Within rev-vdW-DF2, Ru(dmbd)(CO) adsorbed on Ru(10-15) (dmbd: 2,3-dimethylbutadiene) is found to have a q_ads (Bader) of -0.53 e, an adsorption-induced work function change at a coverage of one adsorbate per 1.35 nm² of -0.51 eV and an upper end of the adsorbate's harmonic vibrational spectrum of 3078 cm^-1.